DFT results

Q: What does r2SCAN+U give for Dy2Mo2O7 in #88?
A: The ⟨V_Bader⟩(Dy) is 13.2 Å³, the ⟨V_Bader⟩(Mo) is 10.9 Å³ and the ⟨V_Bader⟩(O) is 12.5 Å³.

Q: What does r2SCAN+U give for orthorhombic perovskite CaVO3?
A: The ⟨V_Bader⟩(Ca) is 11.1 Å³, the ⟨V_Bader⟩(V) is 6.7 Å³ and the ⟨V_Bader⟩(O) is 12.0 Å³.

Q: What does r²SCAN give for Mg4TiPd5 in #123?
A: The ⟨V_Bader⟩(Mg) is 5.6 Å³, the ⟨V_Bader⟩(Ti) is 10.4 Å³ and the ⟨V_Bader⟩(Pd) is 24.8 Å³.

Task: estimate the r2SCAN+rVV10 result for NaMgSbSe3 in #11.
Answer: ⟨V_Bader⟩(Na) 9.3 Å³, ⟨V_Bader⟩(Mg) 6.4 Å³, ⟨V_Bader⟩(Sb) 21.8 Å³ and ⟨V_Bader⟩(Se) 34.7 Å³

Q: What does r²SCAN give for magnesium arsenide in #167?
A: The ⟨V_Bader⟩(Mg) is 7.2 Å³ and the ⟨V_Bader⟩(As) is 45.6 Å³.

Q: What does r²SCAN give for Ba3Al2Ge4 in C2/m?
A: The ⟨V_Bader⟩(Ba) is 29.3 Å³, the ⟨V_Bader⟩(Al) is 12.4 Å³ and the ⟨V_Bader⟩(Ge) is 37.8 Å³.

Q: What does r²SCAN give for Pt4Ga3Ge in #6?
A: The ⟨V_Bader⟩(Pt) is 20.3 Å³, the ⟨V_Bader⟩(Ga) is 12.0 Å³ and the ⟨V_Bader⟩(Ge) is 13.4 Å³.

Q: What does r2SCAN+U give for Sr2DyPuO6 in P21/c?
A: The ⟨V_Bader⟩(Sr) is 17.0 Å³, the ⟨V_Bader⟩(Dy) is 13.3 Å³, the ⟨V_Bader⟩(Pu) is 14.5 Å³ and the ⟨V_Bader⟩(O) is 15.0 Å³.

Q: What does r²SCAN give for Li2TiTaIr2Ga2 in #115?
A: The ⟨V_Bader⟩(Li) is 3.0 Å³, the ⟨V_Bader⟩(Ti) is 10.8 Å³, the ⟨V_Bader⟩(Ta) is 15.0 Å³, the ⟨V_Bader⟩(Ir) is 25.6 Å³ and the ⟨V_Bader⟩(Ga) is 15.1 Å³.

Q: What does r²SCAN give for GdAg2Si2 in #139?
A: The ⟨V_Bader⟩(Gd) is 18.0 Å³, the ⟨V_Bader⟩(Ag) is 18.8 Å³ and the ⟨V_Bader⟩(Si) is 18.6 Å³.

Q: What does r²SCAN give for Gd2Au2Sn in P4/mbm?
A: The ⟨V_Bader⟩(Gd) is 17.8 Å³, the ⟨V_Bader⟩(Au) is 27.1 Å³ and the ⟨V_Bader⟩(Sn) is 30.2 Å³.

Q: What does r²SCAN give for ZrPd2Zn2 in #12?
A: The ⟨V_Bader⟩(Zr) is 13.5 Å³, the ⟨V_Bader⟩(Pd) is 18.6 Å³ and the ⟨V_Bader⟩(Zn) is 13.8 Å³.

Task: estimate the r²SCAN result for Nb5Se8 in #12.
Answer: ⟨V_Bader⟩(Nb) 14.3 Å³ and ⟨V_Bader⟩(Se) 26.2 Å³

Task: estimate the r²SCAN result for Li3Sc2PuSe6 in #12.
Answer: ⟨V_Bader⟩(Li) 4.0 Å³, ⟨V_Bader⟩(Sc) 10.9 Å³, ⟨V_Bader⟩(Pu) 20.7 Å³ and ⟨V_Bader⟩(Se) 34.7 Å³

Q: What does r²SCAN give for La2Ni9Ga in #65?
A: The ⟨V_Bader⟩(La) is 19.3 Å³, the ⟨V_Bader⟩(Ni) is 13.1 Å³ and the ⟨V_Bader⟩(Ga) is 14.2 Å³.

Task: estimate the r²SCAN result for CaCu3In2 in Cmcm.
Answer: ⟨V_Bader⟩(Ca) 14.8 Å³, ⟨V_Bader⟩(Cu) 18.3 Å³ and ⟨V_Bader⟩(In) 23.1 Å³

Task: estimate the r2SCAN+U result for YbPuSi2O7 in #5.
Answer: ⟨V_Bader⟩(Yb) 13.3 Å³, ⟨V_Bader⟩(Pu) 18.4 Å³, ⟨V_Bader⟩(Si) 2.8 Å³ and ⟨V_Bader⟩(O) 15.6 Å³

Task: estimate the r²SCAN result for La3Ga2Sn2 in #71.
Answer: ⟨V_Bader⟩(La) 26.6 Å³, ⟨V_Bader⟩(Ga) 24.5 Å³ and ⟨V_Bader⟩(Sn) 35.9 Å³

Task: estimate the r2SCAN+U+rVV10 result for GaVI4 in #10.
Answer: ⟨V_Bader⟩(Ga) 17.2 Å³, ⟨V_Bader⟩(V) 13.1 Å³ and ⟨V_Bader⟩(I) 42.4 Å³

Q: What does r²SCAN give for TlAcTa2O7 in P4/mmm?
A: The ⟨V_Bader⟩(Tl) is 31.3 Å³, the ⟨V_Bader⟩(Ac) is 19.3 Å³, the ⟨V_Bader⟩(Ta) is 9.5 Å³ and the ⟨V_Bader⟩(O) is 14.5 Å³.

Q: What does r²SCAN give for Ni2Al in #62?
A: The ⟨V_Bader⟩(Ni) is 14.2 Å³ and the ⟨V_Bader⟩(Al) is 5.3 Å³.

Task: estimate the r²SCAN result for LiNiUS3 in #11.
Answer: ⟨V_Bader⟩(Li) 3.7 Å³, ⟨V_Bader⟩(Ni) 11.4 Å³, ⟨V_Bader⟩(U) 19.3 Å³ and ⟨V_Bader⟩(S) 25.8 Å³

Q: What does r²SCAN give for Sc4Ni2PdZn in R-3m?
A: The ⟨V_Bader⟩(Sc) is 11.2 Å³, the ⟨V_Bader⟩(Ni) is 21.8 Å³, the ⟨V_Bader⟩(Pd) is 25.3 Å³ and the ⟨V_Bader⟩(Zn) is 21.5 Å³.

Task: estimate the r²SCAN result for Rb2K3OsO6 in #12.
Answer: ⟨V_Bader⟩(Rb) 24.2 Å³, ⟨V_Bader⟩(K) 20.3 Å³, ⟨V_Bader⟩(Os) 9.8 Å³ and ⟨V_Bader⟩(O) 15.7 Å³